Simulation summary

Formula	Symmetry	Functional	Result
tetragonal Ga4N2PSb	P-4m2, tetragonal	r2SCAN	lowest optical phonon frequency at Γ (imaginary shown as negative) 53.85 cm-1
hexagonal Cu4Ge2Zr3	P-62m, hexagonal	r2SCAN	cell parameter a 6.405 angstrom; length of lattice vector c 4.006 angstrom; density ρ 7.853 g/cc; mean NN distance 2.538 angstrom